formula, space group, theory, result, experiment
chalcopyrite MgSnP2, -, HSE06, calculated minimum direct energy gap 2.15 eV, -
monoclinic Tl2Cu2Hf3Se8, C2/m, HSE06, calculated minimum direct energy gap 1.41 eV, -
orthorhombic Hg(NO3)I, Pnma, HSE06, calculated minimum direct energy gap 3.69 eV, -
rhombohedral MgIn2N2, R-3m, HSE06, calculated minimum direct energy gap 1.19 eV, -
tetragonal BaSe2S, P-42_1m, HSE06, calculated minimum direct energy gap 2.02 eV; calculated band gap including spin-orbit coupling 1.85 eV, -
ZrTeS, P3m1, HSE06, calculated minimum direct energy gap 0.85 eV, -
chalcopyrite CdGeP2, I-42d, r2SCANh, calculated minimum direct energy gap 1.79 eV; crystal density 4.59 g/cm³; energy relative to competing phases -19 meV atom⁻¹, "band gap 1.8 eV (chalcopyrite, 298 K), density 4.48 g/cm³ (chalcopyrite)"
rhombohedral BaPb3Te4, R-3m, HSE06, calculated minimum direct energy gap 1.55 eV, -
tetragonal RbNaS, P4/nmm, HSE06, calculated minimum direct energy gap 3.45 eV; calculated band gap including spin-orbit coupling 3.34 eV, -
orthorhombic ordered Sn0.5Ge0.5O2, Cmmm, HSE06, calculated minimum direct energy gap 3.06 eV; crystal density 6.66 g/cm³; energy relative to competing phases 51 meV atom⁻¹, -
Sr2Ir3O8, C2/m, HSE06, calculated minimum direct energy gap 1.52 eV, -
tetragonal ZrMoO4, I4_1/amd, r²SCAN, calculated minimum direct energy gap 1.93 eV, -
schafarzikite-type ZnSb2O4, -, HSE06, calculated minimum direct energy gap 3.57 eV, -
triclinic Cu3V2O8, P-1, HSE06, calculated minimum direct energy gap 3.48 eV; crystal density 4.20 g/cm³; energy relative to competing phases 6 meV atom⁻¹, "density 4.5 g/cm³ (mcbirneyite, calculated from X-ray cell)"
tetragonal CuMg2AlSe4, I-42m, HSE06, calculated minimum direct energy gap 2.72 eV, -
Sb2O2(SO4), C2/c, HSE06, calculated minimum direct energy gap 4.52 eV; calculated band gap including spin-orbit coupling 4.37 eV; crystal density 4.49 g/cm³; energy relative to competing phases 63 meV atom⁻¹, Sb2O2(SO4) (phase not stated): density 4.89 g/cm³ (listed as specific gravity)